{"compound": "SrWO4(001) [I41/a] contacted by NbAu2(11-20) [P6/mmm]", "method": "r2SCAN+rVV10 with HSE06 band edges", "remark": "this method failed a lab check: a barrier's change between two metals on one substrate", "n-type Schottky barrier [eV]": 1.78, "p-type Schottky barrier [eV]": 4.17}